Calculated properties

At the PBEsol level, Zn2PI [P3m1] shows a hole mass (harmonic mean over directions) of 0.243 m_e.

According to GW (G0W0 from PBEsol), cubic lanthanum aluminium oxide [Pm-3m] (biaxially strained by -1.5% in the (110) plane) has a theoretical smallest direct gap of 4.885 eV. As measured, unstrained LaAlO3 (perovskite, R-3c) has a band gap of 5.6 eV.

At the TPSS level, BaMg2Pb2 [P4/nmm] (remark: doubtful) shows a density of states within about 0.2 eV of the Fermi level of 0.233 states/eV per atom.

According to GW (G0W0 from PBE), KNa2Cl3 [Immm] has a theoretical band gap of 7.85 eV.